Calculated properties

Compound & Symmetry & Case & Method & Remark & Result \\
\hline
Al3Sc & Pm-3m & free-standing 0.61 nm thick (100) film, 3 atomic layers, both faces Al-terminated, with 6 N atoms/nm² adsorbed in an ordered layer on the top face, 300 K, current along [011] & PBEsol on rescaled r2SCAN geometries & not checked against measurements & ballistic conductance per width G/W at -0.2 eV relative to the Fermi level 4.63 G₀/nm; ballistic conductance per width G/W at -0.1 eV relative to the Fermi level 3.55 G₀/nm; ballistic conductance per width G/W at +0.1 eV relative to the Fermi level 2.65 G₀/nm; ballistic conductance per width G/W at +0.2 eV relative to the Fermi level 2.76 G₀/nm \\
WSi2 & I4/mmm, #139 & isolated 2.27 nm thick (110) slab, d = 10 ML, current parallel to [1-10], T = 300 K & PBEsol + non-self-consistent spin-orbit coupling on rescaled r2SCAN geometries & not checked against measurements & Sharvin conductance per unit width 8.83 G₀/nm; G_ballistic/A 0.302 ×10¹⁵ S/m²; bulk-normalized ballistic conductance per area 2.28; conductivity relative to bulk at the same constant relaxation time 1.09 \\
CoSi2 & Fm-3m & free-standing 0.61 nm thick (111) film, 6 atomic layers, both faces Si-terminated and cut 0.77 Å above the next Co layer, with 8.2 H atoms/nm² adsorbed in an ordered layer on the top face, 300 K, current along [10-1] & r2SCAN & not checked against measurements & ballistic conductance per width G/W at -0.2 eV relative to the Fermi level 5.93 G₀/nm; ballistic conductance per width G/W at -0.1 eV relative to the Fermi level 5.20 G₀/nm; ballistic conductance per width G/W at +0.1 eV relative to the Fermi level 3.87 G₀/nm; ballistic conductance per width G/W at +0.2 eV relative to the Fermi level 3.81 G₀/nm \\
W & Im-3m & free-standing 1.35 nm thick (110) film, 6 atomic layers, 300 K, current along [1-1-1] & PBEsol + non-self-consistent spin-orbit coupling on rescaled r2SCAN geometries & not checked against measurements & Sharvin conductance per unit width 18.6 G₀/nm; G_ballistic/A 1.08 ×10¹⁵ S/m²; bulk-normalized ballistic conductance per area 1.24; conductivity relative to bulk at the same constant relaxation time 1.00 \\
Cu & Fm-3m, #225 & isolated 0.72 nm thick (100) slab, d = 4 ML, current parallel to [001], T = 300 K & r2SCAN & not checked against measurements & Sharvin conductance per unit width 10.4 G₀/nm; G_ballistic/A 1.12 ×10¹⁵ S/m²; bulk-normalized ballistic conductance per area 1.01; conductivity relative to bulk at the same constant relaxation time 0.932 \\
MoSi2 & I4/mmm, #139 & isolated 1.81 nm thick (110) slab, slab of 8 atomic layers, ordered O adlayer (5.6 atoms/nm²) on the top surface, 300 K, transport along [1-1-1] & PBEsol on rescaled r2SCAN geometries & not checked against measurements & Sharvin conductance per unit width 5.93 G₀/nm; G_ballistic/A 0.254 ×10¹⁵ S/m²; bulk-normalized ballistic conductance per area 1.63; conductivity relative to bulk at the same constant relaxation time 0.913; ballistic conductance normalized to the clean-film value in the same crystallographic direction 0.812 \\
Ru & P63/mmc & free-standing 1.07 nm thick (0001) film, 5 atomic layers, with 7.9 N atoms/nm² adsorbed in an ordered layer on the top face, 300 K, current along [1-100] & RPBE on rescaled r2SCAN geometries & not checked against measurements & Sharvin conductance per unit width 18.5 G₀/nm; G_ballistic/A 1.33 ×10¹⁵ S/m²; bulk-normalized ballistic conductance per area 0.963; conductivity relative to bulk at the same constant relaxation time 0.648; ballistic conductance normalized to the clean-film value in the same crystallographic direction 0.778 \\
Mo & Im-3m, #229 & isolated 1.18 nm thick (111) slab, d = 13 ML, current parallel to [10-1], T = 300 K & PBEsol on rescaled r2SCAN geometries & not checked against measurements & Sharvin conductance per unit width 7.71 G₀/nm; G_ballistic/A 0.509 ×10¹⁵ S/m²; bulk-normalized ballistic conductance per area 0.412; conductivity relative to bulk at the same constant relaxation time 0.146 \\